{"formula": "rocksalt magnesium monoxide", "case": "substitutional Sn on the Mg site (Sn_Mg), total magnetic moment 0 μB for q = +2 and 1 μB for q = +1", "xc": "DFT-r2SCAN", "remark": "one charge is never the lowest (negative U); such barriers missed their lab check, and real ones can be far lower", "classical barrier for hole capture at charge state +1 (configuration-coordinate diagram) [eV]": 0.89}
{"formula": "c-boron monoarsenide", "case": "substitutional Cr on the B site (Cr_B), total magnetic moment 2 μB for q = +1 and 3 μB for q = 0", "xc": "DFT-r2SCAN", "remark": "may be a broken-symmetry spin state; the carrier changes its orbital on the way; from an extrapolated curve; such barriers missed their lab check, and real ones can be far lower", "ΔEb for electron capture, q = +1 (classical, from potential energy curves along the configuration coordinate) [eV]": 1.40, "classical barrier for hole capture at charge state 0 (configuration-coordinate diagram) [eV]": 0.02}
{"formula": "alpha-gallium mononitride", "case": "F at an interstitial site complexed with substitutional Li on the Ga site (F_i–Li_Ga), total magnetic moment 1 μB for q = -2 and 0 μB for q = -3", "xc": "DFT-r2SCAN", "remark": "the pair isn't bound at some charges; the carrier changes its orbital on the way; from an extrapolated curve; such barriers missed their lab check, and real ones can be far lower", "classical barrier for hole capture at charge state -3 (configuration-coordinate diagram) [eV]": 0.50}
{"formula": "monoclinic zirconium(IV) oxide", "sg": "P2_1/c, No. 14", "case": "Zr self-interstitial (Zr_i), spin-polarized, total moment 0 μB at charge state 0 and 1 μB at charge state -1, not the lowest-energy structure but a metastable one at charge state 0", "xc": "DFT-HSE06", "remark": "the carrier changes its orbital on the way; one vibration describes it poorly; from an extrapolated curve; such barriers missed their lab check, and real ones can be far lower", "ΔEb for electron capture, q = 0 (classical, from potential energy curves along the configuration coordinate) [eV]": 0.13, "activation barrier for capture of an electron at charge 0, Marcus model [eV]": 0.06}